Compound  Space group  Case  Method  Remark  Substitution energy [eV]
ordered WSe1.5Te0.5  No. 1  Bi atom occupying a Se lattice site (site 5 of 6), 1 in 12  optB88-vdW  doubtful: it includes the strain energy of another functional's geometry  2.50
CdCN2  R-3m  Zn substituting for Cd, 1 in 8  r²SCAN  -  -0.09
In6NP5  No. 156  As atom occupying a N lattice site, 1 in 4  MS1  doubtful: it includes the strain energy of another functional's geometry  -2.09
davemaoite (calcium metasilicate)  No. 221  Ba atom occupying a Ca lattice site, 1 in 8  HSE06  doubtful: it includes the strain energy of another functional's geometry  2.14
MgCu2SiS2Se2  Fmm2  Sb substituting for Si, 1 in 4  optPBE-vdW  doubtful: it includes the strain energy of another functional's geometry  1.80
niobium diboride (NbB2)  No. 164  vanadium atom occupying a Nb lattice site, 1 in 18  r²SCAN  -  0.23
NiAs-type titanium monosulfide  -  Sc atom occupying a Ti lattice site, 1 in 18  PBEsol  -  -0.39
Nb4Ta2C3N3  No. 164  S atom occupying a N lattice site (next to 6 Ta), 1 in 12  PBEsol  -  2.11
Al2Rh3Mo  No. 123  Cu atom occupying a Rh lattice site (13-fold site), 1 in 12  PBEsol  -  1.46
Cd5Se2Te3  Cm  Sb substituting for Se, 1 in 6  SevenNet-l3i5 (machine-learned potential)  -  1.33
AuPt3Sr2Si4  No. 115  Hg atom occupying an Au lattice site, 1 in 4  PET-OMAD-S (machine-learned potential)  -  0.77
ordered Ta1.75Nb0.25C  No. 156  N atom occupying a C lattice site (site 4 of 4), 1 in 16  HSE06  doubtful: it includes the strain energy of another functional's geometry  -0.72